DFT (PBEsol) gives AuCoS$_2$ (P2/c) a mean atomic volume of 16.0 Å3/atom.
DFT (PBEsol) gives Au$_3$Mo$_2$Pd$_3$ (Pmmn) a mean atomic volume of 15.5 Å3/atom.